MS-B86bl predicts that neutral P_i in Y3PS2 in P-3m1, #164 (vs. pure elements, 24 atoms/cell) (remark: doubtful: it includes the strain energy of another functional's geometry) has an E_f of 2.55 eV. r2SCAN meta-GGA gives neutral Ba_i in Ba2Mg4GaSn3 in P-4m2, #115 (vs. pure elements, 30 atoms/cell) (remark: doubtful: the cell's symmetry or starting geometry may have kept it from a lower structure) an E_f of 1.70 eV. DFT (PBEsol) gives a neutral vanadium antisite on the Au site in V4AuSiC2 in P-6m2, #187 (vs. pure elements, 32 atoms/cell) an E_f of 0.29 eV. r2SCAN meta-GGA predicts that neutral Vac_Sb in MnNi5Sb in P4/mmm, #123 (vs. pure elements, 28 atoms/cell) has an E_f of 3.18 eV.